First-principles data

Q: What does r²SCAN+rVV10 give for the etch step (*Ge)2(*GeH)Ge(SH) + HCl(g) → (*Ge)(*GeH)GeCl(SH) + *GeH (HCl breaking the Ge-Ge back bond) on Ge(100)-(2×1):H,SH in which every dimer carries one SH and one H and every SH sits on the same side of the row (site Ge coordinated initially by S (2.26 Å) plus Ge (2.45, 2.46, 2.50 Å), 1.28 nm² surface cell)?
A: The Ge-Cl distance of the newly formed bond in the product is 2.21 Å and the Ge-H distance of the newly formed bond in the product is 1.53 Å.